AuInAs2 (P4/mmm) / PBE (remark: without LO-TO splitting) / highest zone-center phonon frequency: 171 cm-1
ordered HgSe0.8Te0.2 (I-4m2), +1.5% [100] uniaxial strain / PBEsol / energy relative to the unstrained cell: 0.845 meV/atom / uniaxial stress, positive in tension: 0.612 GPa
Zn2Hg2SeTe3 (Pmm2) / SevenNet-0 (machine-learned potential) / bulk modulus: 41 GPa
TaNbC2 (R-3m) / PBE / formation energy: -0.66 eV/atom
CuFeI4 (Cm), -1.5% equibiaxial strain in (001) / rev-vdW-DF2 / lattice constant a: 6.974 Å / lattice constant b: 3.800 Å / lattice constant c: 13.36 Å / density: 5.890 g/cm³ / mean distance to the nearest neighbour: 2.714 Å / shortest distance from I to its first shell of neighbours: 2.655 Å
MgPdMnO4 (Imma) / r2SCAN / net magnetic moment: 0.00 μB/atom
TaNbO5 (Pmm2) / r2SCAN / computed smallest direct gap: 2.684 eV
Au4Ag (C2/m), +1% [010] uniaxial strain / PBEsol / density of states within about 0.2 eV of the Fermi level: 0.271 states/eV per atom / energy relative to the unstrained cell: 0.284 meV/atom / uniaxial stress, positive in tension: 0.563 GPa